DFT results

Calculations on a surface O atom (bonded to Si, and to Ga of the adsorbate; 0.4 Å below the adsorbate-free surface's top heavy atom) beside the adsorbed product of the step Ga-O-H* + HfCl4 → Ga-O-HfCl3* + HCl (earlier: GaMe3 binds at O-H and loses Me as CH4, then H2O replaces the grafted group's Me with OH, releasing CH4 (twice)) on low-cristobalite SiO₂ (101) facet terminated by single silanols at 4.9/nm² (coverage 0.61 × 10¹⁴ cm⁻²) with r2SCAN ΔSCF on r2SCAN+rVV10 geometries (remark: its lab check passed, but had no case like this; the product may have lower forms) yield an O 1s BE (vs. E_vac of the adsorbate-free surface, one-point calibration to experiment) of 536.93 eV, an O 1s chemical shift referenced to the substrate's own O 1s line of -1.05 eV, an initial-state contribution to the O 1s core-level shift relative to the substrate peak of -0.70 eV and a final-state (screening) contribution to the O 1s binding energy shift from the substrate line of -0.35 eV.
Calculations on an O atom (bonded to H and C, and to Ti of the surface; donating an H bond to O) of intact adsorbed acetylacetone (enol) on bare TiN(100) (coverage 0.86 per nm²) with RPBE ΔSCF on r2SCAN+rVV10 geometries (remark: its lab check passed, but had no case like this) yield an EB(O 1s) (EF = 0, calibrated to one experimental line) of 532.68 eV.
With PBEsol ΔSCF on r2SCAN+rVV10 geometries, we obtain for a surface O atom (bonded to 2 Al, and to Hf of the adsorbate; 0.2 Å above the adsorbate-free surface's top heavy atom; one of 2 alike) beside reacted HfCl4 (split into Cl3Hf (on Al and O) and Cl (on Al)) on bare a-Al₂O₃ (coverage 0.90 × 10¹⁴ cm⁻²) (remark: its lab check passed, but had no case like this; one small patch, and a learned potential made the glass; other products may be lower) an O 1s BE (vs. E_vac of the adsorbate-free surface, one-point calibration to experiment) of 537.34 eV and an O 1s chemical shift referenced to the substrate's own O 1s line of 0.45 eV.
With HSE06 ΔSCF on r2SCAN+rVV10 geometries, we obtain for a surface O atom (bonded to Ga, Zn and In, and to Sn of the adsorbate; 1.7 Å below the adsorbate-free surface's top heavy atom) beside intact adsorbed Sn(NMe2)4 on bare amorphous InGaZnO4 (coverage 0.86 per nm²) (remark: its lab check passed, but had no case like this; one small patch, and a learned potential made the glass) an O 1s BE (vs. E_vac of the adsorbate-free surface, one-point calibration to experiment) of 536.11 eV and an O 1s chemical shift referenced to the substrate's own O 1s line of 0.06 eV.
Calculations on a surface O atom (bonded to 3 Hf, and to Hf of the adsorbate; 2.1 Å below the adsorbate-free surface's top heavy atom) beside the adsorbed product of the step O-H* + (O)2Hf(NMe2)2* → (O)3Hf(NMe2)* + HNMe2 (earlier: Hf(NMe2)4 binds at O-H and loses NMe2 as HNMe2, then the grafted group loses NMe2 as HNMe2 to another O-H) on hydroxylated (1̄11) surface of monoclinic HfO₂ with 2.3 terminal and 2.3 bridging OH groups per nm² (coverage 0.76 × 10¹⁴ cm⁻²) with HSE06 ΔSCF on r2SCAN+rVV10 geometries (remark: its lab check passed, but had no case like this; the product may have lower forms) yield an O 1s BE (vs. E_vac of the adsorbate-free surface, one-point calibration to experiment) of 534.76 eV and an O 1s chemical shift referenced to the substrate's own O 1s line of -0.44 eV.
With RPBE ΔSCF on r2SCAN+rVV10 geometries, we obtain for an O atom (bonded to S, and to Ru of the surface) of intact adsorbed MeSO3H on Ru(0001)-(2×2) with 0.25 ML of O in hcp sites (coverage 0.99 × 10¹⁴ cm⁻²) (remark: its lab check passed, but had no case like this; at best metastable, as a reacted form is lower) an EB(O 1s) (EF = 0, calibrated to one experimental line) of 531.97 eV.